gaseous OF2 (name: oxygen difluoride) was studied in r²SCAN-D4//ωB97X-D3(BJ) (remark: not checked against measurements), where its ionisation energy (vertical) equals 12.77 eV, its AEA (highly stretched anion) equals 2.69 eV and its anion VDE (highly stretched anion) equals 3.89 eV.

Within ωB97M-V//ωB97X-D3(BJ), gaseous Al(AsH3) (name: (arsine)aluminium) (remark: not checked against measurements) is found to have an ionisation energy (vertical) of 5.30 eV, an adiabatic ionization energy (AIE) of 5.18 eV, an EA_v of 0.26 eV, an adiabatic electron affinity EA_ad of 0.39 eV and an anion VDE of 0.49 eV.